Calculated properties

Q: What does r²SCAN give for an O atom (bonded to 1 In, 1 Ga and 1 Zn; 3.11 Å from the defect) at an O vacancy (charge +2; the missing O was bonded to 2 In and 1 Ga; nearest metals Ga at 2.1 Å, In at 2.4 Å, In at 2.8 Å, Ga at 3.5 Å and In at 3.8 Å) in InGaZnO4 quenched into the amorphous state at 270 K ps⁻¹ (remark: such values missed their lab check; a learned potential made the glass; includes a lasting rearrangement of the glass)?
A: The C_Q (e²qQ/h) of ¹⁷O is 4.37 MHz and the η (EFG) is 0.26.